BaBiAlS4 [C2/m, monoclinic] by DFT-r2SCAN -> volume 29 Å³ per atom
helium [Fm-3m, cubic], under an applied pressure of 4 GPa by G0W0+BSE -> binding energy of the lowest direct exciton 4.863 eV, energy of the lowest bright exciton 23.72 eV, refractive index at 589 nm with excitons 1.154
D0a NbNi3 by DFT-HSE06 -> theoretical band gap 0.0 eV
MgZr4In5 [P4/mmm] by LAK -> density of states within about 0.2 eV of the Fermi level 0.488 states/eV per atom